First-principles data

[mBEEF] Al₄PbBaS₈ in P422 (remark: doubtful: it includes the strain energy of another functional's geometry): enthalpy of mixing ΔH_mix from the P4/nbm end members BaAl₂S₄ and PbAl₂S₄ = 5.518 meV/atom